DFT results

HSE06 with spin–orbit coupling gives the Si₀.₇₈₁₂₅Ge₀.₁₈₇₅Sn₀.₀₃₁₂₅–SiGe (Ge fraction 0.8125) heterointerface grown on Si(001) an electron barrier from the first layer into the second of 0.247 eV, a hole barrier from the first layer into the second of -0.519 eV, a calculated first layer's gap of 0.843 eV and a calculated second layer's gap of 0.571 eV.
r2SCAN+rVV10 gives Im-3m Nb(110) on P-3m1 TiTe2(0001) a work of separation of 1.87 J/m², a shortest distance across of 2.77 Å and a contact potential of -0.355 eV.
r2SCAN+rVV10 gives trigonal SiTe₂(0001)/cubic PbSe(111) (remark: this method failed a lab check: work of separation) a work of separation of 0.264 J/m².
HSE06 predicts that CdGaON (Pca2₁) has a complexity factor of the holes in HSE06 of 1.9, a hole mass in HSE06, in the lightest direction of 0.77 mₑ, a hole mass in HSE06, in the heaviest direction of 4.27 mₑ, a least vertical distance from the holes' band to the next, near its edge, in HSE06 of 0.02 eV, an assured complexity factor of the holes in HSE06 of 1.9 and an assured density-of-states mass of the holes in HSE06 of 1.89 mₑ.